First-principles data

Pa<sub>3</sub>Sb<sub>4</sub> (space group I-43d, cubic) was studied in PBEsol, where its energy of formation equals -0.53 eV per atom.

Ca<sub>3</sub>Sb<sub>5</sub>AsO<sub>18</sub> (space group P321, trigonal) was studied in r2SCAN, where its hole mass in the heaviest direction equals 49.9 mₑ, its holes' distance to the next band at their edge equals 0.11 eV, its electrons' least distance to the next band, among the states near their edge equals 2.14 eV, its holes' least distance to the next band, among the states near their edge equals 0.00 eV, its distance from the electrons' edge to the other spin's equals 0.00 eV and its distance from the holes' edge to the other spin's equals 0.00 eV.

Within r2SCAN+rVV10, tetragonal TlInTe2 (space group I4/mcm) is found to have a calculated least direct gap of 0.93 eV.

Within r2SCAN, Na<sub>2</sub>PdC<sub>2</sub> (space group P-3m1, trigonal) is found to have an energy of formation of -0.03 eV per atom.

Within PBEsol, Reuss's bound at 300 K, CaCu4P2 (space group P42/mnm) is found to have a Reuss bulk modulus at 300 K by PBEsol of 114.2 GPa.

Within r2SCAN+rVV10, NaGaTe2 (space group Pna21) is found to have a density of 4.61 g/cm³, an energy above competing phases of 27 meV/atom and a cohesive energy of 2.97 eV/atom.

delafossite copper aluminum oxide (space group R-3m, rhombohedral) (temperature: 300, bands: hse06, carriers: holes, doping: 19) was studied in strained cells' stresses (r2SCAN), where its longitudinal modulus, as AMSET was given it equals 306 GPa.

Within HSE06, KAu2P (space group P4/nmm) is found to have a calculated least direct gap of 0.62 eV.

Within BEEF-vdW, Ca<sub>3</sub>N (space group P-3m1, trigonal) is found to have a volume of 28.2 Å³ per atom.

Within r2SCAN, KTiF<sub>5</sub> (space group C2/m, monoclinic) is found to have a calculated band gap of 4.83 eV.

SnSb<sub>2</sub>Te (space group R-3m, rhombohedral) was studied in r2SCAN, where its energy above competing phases equals 110 meV/atom and its states at Fermi level equals 0.17 per eV per atom.

Within DD-r2SCANH with spin-orbit coupling, Rb<sub>2</sub>GaBrF<sub>4</sub> (space group P4/mmm, tetragonal) is found to have an excess of the least direct gap over the band gap by DD-r2SCANH of 0.03 eV.